Q: What does r2SCAN meta-GGA give for a dilute Mn impurity in tetragonal CoNiSi4 (P4/mmm) (remark: it replaces Co)?
A: The heat of solution at saturation is 0.62 eV, the change of volume is 4.4 Å³ per solute atom and the solute moment is 1.5 μB.